Calculated properties

crystal, space group, theory, result
InHfSe₃, "P3̄m1, trigonal", DFT-HSE06, theoretical band gap E_g 1.26 eV
K₂PdF₄, "P4/mmm, tetragonal", evGW0 from r2SCAN, evGW0 direct band gap 5.97 eV
LiFeF₄, "C2, monoclinic", DFT-r2SCAN, total magnetic moment per atom 0.28 μB per atom
KAuPb, P63/mmc, DFT-r2SCAN, total magnetic moment per atom 0.00 μB per atom
Rb₂NiC₂, "P3̄m1, trigonal", DFT-HSE06, theoretical minimum direct band gap 1.30 eV
BaReO3Cl3, Pmn21, r2SCAN+rVV10, mass density 4.56 g cm⁻³; cohesive energy E_c 4.87 eV per atom
Gd3Cu3Sb4, I-43d, r2SCAN+rVV10, maximum magnetic moment on an individual atom 7.06 μB; magnetisation μ_0M 0.37 T; FM stabilisation energy against the most favourable competing order -8 meV per magnetic atom
La₄Pt₃Si₂Te₂, "Imm2, orthorhombic", DFT-PBE, total magnetic moment per atom 0.00 μB per atom
Fe₃NiSi₄, "R3, rhombohedral", DFT-r2SCAN, heat of formation -0.34 eV per atom
Rb₂Ag₂GeS₄, "C2/c, monoclinic", DFT-r2SCAN, total magnetic moment per atom 0.00 μB per atom
Zn₄TlAs₃, "R3̄m, rhombohedral", r2SCAN+rVV10, mean atomic volume 21.3 A^3/atom
MoPt2Zn, P4/mmm, DFT-r2SCAN, total magnetic moment per atom 0.00 μB per atom